compound, space group, system, theory, remark, average DOS within approximately ±0.2 eV of the Fermi level [states/eV per atom]
monoclinic Cu₃BiSe₄, C2/m, -, LDA, -, 0.404
tetragonal Ni₅CdP, P4/mmm, -, HSE12s+SOC, -, 0.352
TiRuNiSi3, R3m, on the lattice of WRuNiSi3, PBEsol, -, 0.490
hexagonal EuPd₅, P6/mmm, at the lattice parameters of EuNi₅, PBEsol, "doubtful: the average over energy may be far from the value at the Fermi level itself, and can even change the other way", 1.774